DFT results

| Compound | System | Method | Remark | ΔE_removal at the most favorable site found, with any ligands drawn from the surface [eV] |
|---|---|---|---|---|
| hydroxylated MgO(111) with 13.1 bridging OH/nm², plus 2.2 adsorbed HF/nm² | removal of one surface atom as H2O(g), lateral cell area of 0.92 nm² | rev-vdW-DF2//r2SCAN+rVV10 | not checked against measurements; a rebuilt layer, which a real surface needn't reach; an upper bound | 0.58 |
| O adsorbed on clean Ru(10-10), coverage 26.2 nm⁻² | removal of one surface atom as Ru(g), lateral cell area of 0.92 nm² | r2SCAN+rVV10 | not checked against measurements; a rebuilt layer, which a real surface needn't reach; an upper bound; its electronic state is in doubt; r2SCAN+rVV10's magnetism here may be an artefact | 7.46 |
| bare Au(100) | removal of one surface atom as Au(g), 1.34 nm² cell | RPBE//r2SCAN+rVV10 | not checked against measurements; an upper bound | 2.85 |
| Cl-adsorbed GaAs(110) (θ = 5.9 Cl/nm², initially adsorbate-free surface) | removal of one surface atom as AsCl3(g), lateral cell area of 1.35 nm² | r2SCAN+rVV10 | not checked against measurements; a rebuilt layer, which a real surface needn't reach; an upper bound | 5.55 |
| slab of Si0.5Ge0.5(100)-(2×1) with each dimer atom's dangling bond saturated by one H and a further 13.1 O atoms adsorbed per nm² | removal of one surface atom as GeO(g), lateral cell area of 1.23 nm² | HSE06//r2SCAN+rVV10 | not checked against measurements; a rebuilt layer, which a real surface needn't reach; an upper bound; one random arrangement of the alloy | 4.02 |
| H-adsorbed NiAl(110) (θ = 1.1 H/nm², initially adsorbate-free surface) | removal of one surface atom as Ni(g), lateral cell area of 0.92 nm² | rev-vdW-DF2//r2SCAN+rVV10 | not checked against measurements; an upper bound | 5.81 |
| amorphous HfO2 with 10.0 HCl nm⁻² adsorbed on the clean surface | removal of one surface atom as H2O(g), lateral cell area of 1.20 nm² | rev-vdW-DF2//r2SCAN+rVV10 | not checked against measurements; a rebuilt layer, which a real surface needn't reach; an upper bound; one patch of a glass that a learned potential made | 0.85 |
| O adsorbed on clean Cu(100), coverage 7.9 nm⁻² | removal of one surface atom as CuO(g), lateral cell area of 1.01 nm² | RPBE//r2SCAN+rVV10 | not checked against measurements; an upper bound | 3.76 |